Computed values

Crystal, Symmetry, System, Theory, Remark, Result
SbVTe4, "P-6m2, hexagonal", -, PBE+D3(BJ), -, E_form -0.06 eV atom⁻¹
zinc germanium nitride, "R3m, rhombohedral", lattice parameters set to ZnSiN2 values, PBE, doubtful, average first-shell bond length around the Ge site 1.755 Å